Simulation summary

PBEsol gives orthorhombic Ba₂SrO₃ (space group Immm) a volume of 19.4 Å^3/atom.

LDA gives cubic ScZrRuPt (space group F-43m) a volume of 16.6 Å^3/atom.